Calculated properties

Within DFT-PBEsol, the (001) surface of GdScO3 (Pnma) (5.4 Å film) is found to have a surface energy γ of 1.39 J/m².
CdMg₄S₅ (I4̄m2) was studied in DFT-PBE, where its orientationally averaged effective hole mass (harmonic average) equals 0.756 m_0.
Within PBE+U, the (100) facet of HfO₄Ti (I4̄m2) (7.8 Å film) is found to have an electron affinity χ of 3.26 eV.
Within DFT-PBEsol, the Ti_Sn defect (site 2 of 3) in GeSn (P3m1) (1 in 12) is found to have a lattice parameter a of 4.236 Å, a c-axis lattice parameter of 10.84 Å, an average distance from the dopant site to its 4 nearest neighbors of 2.624 Å and a change in cell volume per atom of -2.574 %.